H₂O₂ on chlorinated monoclinic HfO₂(-111) with 2.3 singly coordinated (terminal) and 6.9 bridging Cl per nm², coverage 0.76 per nm², intact
functional: r2SCAN+rVV10
smallest H-acceptor separation among adsorbate-donated O-H···Cl hydrogen bonds: 2.25 Å
maximum adsorption-induced O–H bond length change: 0.014 Å
maximum change in O–O bond length upon adsorption: 0.002 Å

α-cristobalite SiO₂(101) with a single-silanol density of 4.9 nm⁻², band of the rock of CH3 bonded to Si (the 3rd highest in wavenumber of 4 such; one mode per cell) at the reacting site after the step O-H* + SiMe3Cl → O-SiMe2Cl* + CH4, 1.6 nm² cell
functional: DFT-PBEsol
remark: not checked against measurements; the product may have lower forms
IR intensity per cell with the field normal to the surface: 0.2 km/mol